[DFT (PBEsol)] Ga₈BiTa₁₅C₈ (space group P3m1, trigonal): unit-cell edge length a = 6.234 Å, length of lattice vector c = 13.68 Å
[r²SCAN+D3(BJ)] AsOF (space group P2₁/c, monoclinic), P_O defect, 12.5% P-doped: calculated widest DOS gap near the Fermi level EF = 1.746 eV, calculated electronic gap between occupied and empty levels = 1.555 eV
[HSE06 hybrid DFT] TiTe (titanium monotelluride) (space group Pnma, orthorhombic): electronic density of states near the Fermi level (within about 0.4 eV) = 0.446 states/eV per atom
[DFT (PBEsol)] In2AlSb3 (space group Pmmn), (100) surface, 7.5 Å film (remark: doubtful): work function = 4.13 eV
[r2SCAN meta-GGA] Pt₂BaP₃ (space group P2₁/c, monoclinic): calculated electronic gap between occupied and empty levels = 0.179 eV
[r²SCAN+rVV10] (101)-oriented ZnAg₄Ca₅ surface (space group P4/mmm, tetragonal), d_slab = 3.6 Å: γ_surf = 0.92 J m-2
[DFT (PBEsol)] Ni₅As (space group C2/m, monoclinic), Zn_As defect, 1/6 substitution: ΔE_sub = 0.57 eV
[DFT-LDA] (100)-oriented In₂Ag₃Au₄ surface (space group C2/m, monoclinic), d_slab = 8.8 Å (remark: doubtful): electronic density of states near the Fermi level (within about 0.2 eV) = 0.320 states/eV per atom
[HSE06 hybrid DFT] NaCuC2 (space group P4/mmm), (110) surface, 10.5 Å film: electron affinity = 3.45 eV
[Stillinger-Weber (force field)] HgZnSe2 (space group I-42d) (remark: without LO-TO splitting): top zone-centre optical mode = 313 cm^-1
[PET-OMat-S (machine-learned potential)] NiSbO₂ (space group C222₁, orthorhombic): compression modulus = 65 GPa
[rev-vdW-DF2] InCu₃Ag (space group P1̄, triclinic), neutral V_Cu defect (site 1 of 4), calculated in a cell of 30 atoms: electronic density of states near the Fermi level (within about 0.4 eV) = 0.310 states/eV per atom
[rev-vdW-DF2] Hf₃SSe₅ (space group Cm, monoclinic): atomic volume = 24.4 Å³ per atom
[r2SCAN meta-GGA] HfCuNS (space group R3̄m, rhombohedral): electron band mass = 0.80 m_0
[HSE06 hybrid DFT] TaAg₃Se₂Te₂ (space group Cmm2, orthorhombic): calculated widest DOS gap near the Fermi level EF = 2.062 eV, calculated electronic gap between occupied and empty levels = 2.062 eV
[MEAM (force field)] MoPt5 (space group Cmmm), (100) surface, 7.8 Å film: γ_surf = 2.36 J m-2